First-principles data

Task: estimate the rev-vdW-DF2//r²SCAN+rVV10 result for the reaction Mo(MeCp)(CO)2(NO) → O* + C8H7MoNO2* (Mo(MeCp)(CO)2(NO) = dicarbonyl(methylcyclopentadienyl)(nitrosyl)molybdenum) on bare C54-TiSi2(001) (1.57 nm² cell) (remark: not checked against measurements; other bonds change too; the slab has a lower form).
Answer: ΔE_rxn (separated reactants → adsorbed products, surface annealed) -6.78 eV